DFT results

We ran r²SCAN+rVV10 on a free-standing ZrO₂ slab (parent phase: tetragonal P42/nmc, orientation: (101), cation layers: 6) (indices based on a 3.6 × 3.6 × 5.2 Å cell, adsorbate-free, 1 Ge on the Zr sublattice per 45 Å² cell, dopants at surface cation sites) (remark: not checked against measurements) and found that its dopant-induced mean bond-vector change of cation layer 1 (layers counted from the face near the dopants) is 0.38 Å, its dopant-induced mean bond-vector change of cation layer 2 (layers counted from the face near the dopants) is 0.20 Å, its dopant-induced mean bond-vector change of cation layer 3 (layers counted from the face near the dopants) is 0.06 Å, its dopant-induced mean bond-vector change of cation layer 4 (layers counted from the face near the dopants) is 0.02 Å, its dopant-induced mean bond-vector change of cation layer 5 (layers counted from the face near the dopants) is 0.01 Å and its dopant-induced mean bond-vector change of cation layer 6 (layers counted from the face near the dopants) is 0.01 Å.
When a free-standing (1̄11) slab of monoclinic (P21/c) HfO₂ with 6 cation layers (adsorbate-free, 2 Gd substituted for Hf and 1 O removed per 44 Å² cell, Gd at the film center) is calculated with r²SCAN+rVV10 (remark: not checked against measurements), the mean change on doping in the bond vectors of cation layer 1, counted from the surface, mean of both faces is 0.08 Å, the mean change on doping in the bond vectors of cation layer 2, counted from the surface, mean of both faces is 0.13 Å and the mean change on doping in the bond vectors of cation layer 3, counted from the surface, mean of both faces is 0.28 Å.
When an isolated slab with 6 metal-atom layers built from bulk ferroelectric Pca21 HfO₂ in the (100) orientation (polar axis c, 1×2 cell, bare, doped with 2 N for O and 1 O vacancy per 51 Å² cell, dopants in the outermost cation layer) is calculated with r²SCAN+rVV10 (remark: not checked against measurements; the doped film is only metastable), the dopant-induced mean bond-vector change of cation layer 1 (layers counted from the face near the dopants) is 0.65 Å, the dopant-induced mean bond-vector change of cation layer 2 (layers counted from the face near the dopants) is 0.28 Å, the dopant-induced mean bond-vector change of cation layer 3 (layers counted from the face near the dopants) is 0.11 Å, the dopant-induced mean bond-vector change of cation layer 4 (layers counted from the face near the dopants) is 0.04 Å, the dopant-induced mean bond-vector change of cation layer 5 (layers counted from the face near the dopants) is 0.02 Å and the dopant-induced mean bond-vector change of cation layer 6 (layers counted from the face near the dopants) is 0.01 Å.
When a free-standing ZrO₂ slab (parent phase: tetragonal P42/nmc, orientation: (101), cation layers: 6) (3.6 × 3.6 × 5.2 Å indexing cell, bare, 1 Zr replaced by Hf per 45 Å² cell, dopants in the second cation layer) is calculated with r²SCAN+rVV10 (remark: not checked against measurements), the dopant-induced mean bond-vector change of cation layer 1 (layers counted from the face near the dopants) is 0.05 Å, the dopant-induced mean bond-vector change of cation layer 2 (layers counted from the face near the dopants) is 0.02 Å, the dopant-induced mean bond-vector change of cation layer 3 (layers counted from the face near the dopants) is 0.01 Å, the dopant-induced mean bond-vector change of cation layer 4 (layers counted from the face near the dopants) is 0.00 Å, the dopant-induced mean bond-vector change of cation layer 5 (layers counted from the face near the dopants) is 0.00 Å and the dopant-induced mean bond-vector change of cation layer 6 (layers counted from the face near the dopants) is 0.01 Å.
When a free-standing (110)-cut membrane of rutile-structured TiO₂ (P42/mnm) comprising 6 cationic layers (2×1 supercell, non-passivated, 2 Gd_Ti and 1 V_O in each 38 Å² cell, dopants placed in the interior (middle) layers) is calculated with r²SCAN+rVV10 (remark: not checked against measurements), the mean change on doping in the bond vectors of cation layer 1, counted from the surface, mean of both faces is 0.02 Å, the mean change on doping in the bond vectors of cation layer 2, counted from the surface, mean of both faces is 0.10 Å and the mean change on doping in the bond vectors of cation layer 3, counted from the surface, mean of both faces is 0.62 Å.
When an isolated slab with 6 metal-atom layers built from bulk ferroelectric Pca21 Hf₀.₅Zr₀.₅O₂ in the (111) orientation (polar axis c, Hf and Zr in alternate planes, with 1 × (OH⁻ added on the positive face and H⁺ added on the negative face), doped with 2 Y for Hf and 1 O vacancy per 45 Å² cell, dopants in the middle layers) is calculated with r²SCAN+rVV10 (remark: not checked against measurements; the doped film is only metastable), the mean doping-induced bond-vector change in cation layer 1 from the positive polar face is 0.03 Å, the mean doping-induced bond-vector change in cation layer 2 from the positive polar face is 0.14 Å, the mean doping-induced bond-vector change in cation layer 3 from the positive polar face is 0.61 Å, the mean doping-induced bond-vector change in cation layer 4 from the positive polar face is 0.33 Å, the mean doping-induced bond-vector change in cation layer 5 from the positive polar face is 0.06 Å and the mean doping-induced bond-vector change in cation layer 6 from the positive polar face is 0.02 Å.
We ran r²SCAN+rVV10 on an isolated slab with 6 metal-atom layers built from bulk ferroelectric Pca21 HfO₂ in the (001) orientation (polar axis c, 1×2 cell, with 2 × (OH⁻ added on the positive face and H⁺ added on the negative face), doped with 1 Y for Hf and 1 interstitial H per 52 Å² cell, dopants in the middle layers) (remark: not checked against measurements) and found that its mean doping-induced bond-vector change in cation layer 1 from the positive polar face is 0.01 Å, its mean doping-induced bond-vector change in cation layer 2 from the positive polar face is 0.01 Å, its mean doping-induced bond-vector change in cation layer 3 from the positive polar face is 0.04 Å, its mean doping-induced bond-vector change in cation layer 4 from the positive polar face is 0.15 Å, its mean doping-induced bond-vector change in cation layer 5 from the positive polar face is 0.49 Å and its mean doping-induced bond-vector change in cation layer 6 from the positive polar face is 0.62 Å.
We ran r²SCAN+rVV10 on a free-standing (001) slab of monoclinic (P21/c) Hf₀.₅Zr₀.₅O₂ with 6 cation layers (Hf and Zr in alternate planes, 2×1 cell, bare, doped with 1 Ge for Hf per 53 Å² cell, dopants in the outermost cation layer at the face with the lower vacuum level before doping) (remark: not checked against measurements; includes a lasting rearrangement of the host) and found that its mean doping-induced bond-vector change in cation layer 1 from the face with the higher pre-doping vacuum level is 0.01 Å, its mean doping-induced bond-vector change in cation layer 2 from the face with the higher pre-doping vacuum level is 0.02 Å, its mean doping-induced bond-vector change in cation layer 3 from the face with the higher pre-doping vacuum level is 0.03 Å, its mean doping-induced bond-vector change in cation layer 4 from the face with the higher pre-doping vacuum level is 0.07 Å, its mean doping-induced bond-vector change in cation layer 5 from the face with the higher pre-doping vacuum level is 0.22 Å and its mean doping-induced bond-vector change in cation layer 6 from the face with the higher pre-doping vacuum level is 0.52 Å.
We ran r²SCAN+rVV10 on an isolated slab with 6 metal-atom layers built from bulk ferroelectric Pca21 HfO₂ in the (001) orientation (titanium substituted for hafnium in the surface cation layer on the negative polar side, 1 per 52 Å² (1×2) cell, each cell with 2 OH⁻ added on the positive side and 2 H⁺ on the negative, polar axis along c) (remark: not checked against measurements) and found that its mean doping-induced bond-vector change in cation layer 1 from the positive polar face is 0.00 Å, its mean doping-induced bond-vector change in cation layer 2 from the positive polar face is 0.00 Å, its mean doping-induced bond-vector change in cation layer 3 from the positive polar face is 0.00 Å, its mean doping-induced bond-vector change in cation layer 4 from the positive polar face is 0.01 Å, its mean doping-induced bond-vector change in cation layer 5 from the positive polar face is 0.05 Å and its mean doping-induced bond-vector change in cation layer 6 from the positive polar face is 0.10 Å.
We ran r²SCAN+rVV10 on a free-standing (110)-cut membrane of rutile-structured TiO₂ (P42/mnm) comprising 6 cationic layers (p(2×1), clean surfaces, 1 Ca on Ti sites plus 1 O vacancy per 38 Å², dopants one cation layer below the surface) (remark: not checked against measurements; includes a move of the O vacancy to the surface) and found that its dopant-induced mean bond-vector change of cation layer 1 (layers counted from the face near the dopants) is 1.02 Å, its dopant-induced mean bond-vector change of cation layer 2 (layers counted from the face near the dopants) is 0.42 Å, its dopant-induced mean bond-vector change of cation layer 3 (layers counted from the face near the dopants) is 0.07 Å, its dopant-induced mean bond-vector change of cation layer 4 (layers counted from the face near the dopants) is 0.03 Å, its dopant-induced mean bond-vector change of cation layer 5 (layers counted from the face near the dopants) is 0.01 Å and its dopant-induced mean bond-vector change of cation layer 6 (layers counted from the face near the dopants) is 0.01 Å.
When a free-standing (110)-cut membrane of rutile-structured TiO₂ (P42/mnm) comprising 6 cationic layers (p(2×1), clean surfaces, 1 Ba on Ti sites plus 1 O vacancy per 38 Å², dopants one cation layer below the surface) is calculated with r²SCAN+rVV10 (remark: not checked against measurements), the dopant-induced mean bond-vector change of cation layer 1 (layers counted from the face near the dopants) is 0.13 Å, the dopant-induced mean bond-vector change of cation layer 2 (layers counted from the face near the dopants) is 1.15 Å, the dopant-induced mean bond-vector change of cation layer 3 (layers counted from the face near the dopants) is 0.21 Å, the dopant-induced mean bond-vector change of cation layer 4 (layers counted from the face near the dopants) is 0.10 Å, the dopant-induced mean bond-vector change of cation layer 5 (layers counted from the face near the dopants) is 0.03 Å and the dopant-induced mean bond-vector change of cation layer 6 (layers counted from the face near the dopants) is 0.01 Å.
We ran r²SCAN+rVV10 on a free-standing (110)-cut membrane of rutile-structured TiO₂ (P42/mnm) comprising 6 cationic layers (p(2×1), clean surfaces, 2 In on Ti sites plus 1 O vacancy per 38 Å², dopants one cation layer below the surface) (remark: not checked against measurements) and found that its dopant-induced mean bond-vector change of cation layer 1 (layers counted from the face near the dopants) is 0.35 Å, its dopant-induced mean bond-vector change of cation layer 2 (layers counted from the face near the dopants) is 0.38 Å, its dopant-induced mean bond-vector change of cation layer 3 (layers counted from the face near the dopants) is 0.09 Å, its dopant-induced mean bond-vector change of cation layer 4 (layers counted from the face near the dopants) is 0.05 Å, its dopant-induced mean bond-vector change of cation layer 5 (layers counted from the face near the dopants) is 0.02 Å and its dopant-induced mean bond-vector change of cation layer 6 (layers counted from the face near the dopants) is 0.01 Å.
We ran r²SCAN+rVV10 on a free-standing (110)-cut membrane of rutile-structured TiO₂ (P42/mnm) comprising 6 cationic layers (p(2×1), clean surfaces, 2 Ga on Ti sites plus 1 O vacancy per 38 Å², dopants one cation layer below the surface) (remark: not checked against measurements) and found that its dopant-induced mean bond-vector change of cation layer 1 (layers counted from the face near the dopants) is 0.09 Å, its dopant-induced mean bond-vector change of cation layer 2 (layers counted from the face near the dopants) is 0.51 Å, its dopant-induced mean bond-vector change of cation layer 3 (layers counted from the face near the dopants) is 0.06 Å, its dopant-induced mean bond-vector change of cation layer 4 (layers counted from the face near the dopants) is 0.02 Å, its dopant-induced mean bond-vector change of cation layer 5 (layers counted from the face near the dopants) is 0.01 Å and its dopant-induced mean bond-vector change of cation layer 6 (layers counted from the face near the dopants) is 0.00 Å.
We ran r²SCAN+rVV10 on a free-standing (-111) film of 6 cation layers cut from monoclinic (P21/c) ZrO2 (with 2 H2O taken up on each face, doped with 1 Si for Zr per 44 Å² cell, dopants in the second cation layer) (remark: not checked against measurements) and found that its dopant-induced mean bond-vector change of cation layer 1 (layers counted from the face near the dopants) is 0.32 Å, its dopant-induced mean bond-vector change of cation layer 2 (layers counted from the face near the dopants) is 0.64 Å, its dopant-induced mean bond-vector change of cation layer 3 (layers counted from the face near the dopants) is 0.15 Å, its dopant-induced mean bond-vector change of cation layer 4 (layers counted from the face near the dopants) is 0.07 Å, its dopant-induced mean bond-vector change of cation layer 5 (layers counted from the face near the dopants) is 0.04 Å and its dopant-induced mean bond-vector change of cation layer 6 (layers counted from the face near the dopants) is 0.03 Å.
We ran r²SCAN+rVV10 on an isolated slab with 6 metal-atom layers built from bulk ferroelectric Pca21 HfO₂ in the (010) orientation (polar axis c, 2×1 cell, bare, doped with 2 La for Hf and 1 O vacancy per 53 Å² cell, dopants in the second cation layer at the face with the higher vacuum level before doping) (remark: not checked against measurements) and found that its mean doping-induced bond-vector change in cation layer 1 from the face with the higher pre-doping vacuum level is 1.03 Å, its mean doping-induced bond-vector change in cation layer 2 from the face with the higher pre-doping vacuum level is 0.86 Å, its mean doping-induced bond-vector change in cation layer 3 from the face with the higher pre-doping vacuum level is 0.33 Å, its mean doping-induced bond-vector change in cation layer 4 from the face with the higher pre-doping vacuum level is 0.10 Å, its mean doping-induced bond-vector change in cation layer 5 from the face with the higher pre-doping vacuum level is 0.06 Å and its mean doping-induced bond-vector change in cation layer 6 from the face with the higher pre-doping vacuum level is 0.03 Å.
When an isolated slab with 6 metal-atom layers built from bulk ferroelectric Pca21 Hf₀.₅Zr₀.₅O₂ in the (111) orientation (polar axis c, Hf and Zr in alternate planes, with 1 × (OH⁻ added on the positive face and H⁺ added on the negative face), doped with 1 Si for Hf per 45 Å² cell, dopants in the outermost cation layer at the polarization's negative face) is calculated with r²SCAN+rVV10 (remark: not checked against measurements; includes a lasting rearrangement of the host), the mean doping-induced bond-vector change in cation layer 1 from the positive polar face is 0.00 Å, the mean doping-induced bond-vector change in cation layer 2 from the positive polar face is 0.00 Å, the mean doping-induced bond-vector change in cation layer 3 from the positive polar face is 0.01 Å, the mean doping-induced bond-vector change in cation layer 4 from the positive polar face is 0.02 Å, the mean doping-induced bond-vector change in cation layer 5 from the positive polar face is 0.08 Å and the mean doping-induced bond-vector change in cation layer 6 from the positive polar face is 0.47 Å.